Calculated properties

the reaction Ir(acac)(CO)2* → Ir(CO)2* + acac* on Ir(211) precovered with 5.5 H per nm², 1.82 nm² cell, acac: acetylacetonate by rev-vdW-DF2 → TS Ir···O distance (bond cleavage) 3.05 Å, magnitude of the TS imaginary frequency with the slab atoms held fixed 59 cm^-1, net charge on the adsorbate at the saddle point (Bader partitioning) -0.32 e, zero-point energy correction to the forward activation energy -0.04 eV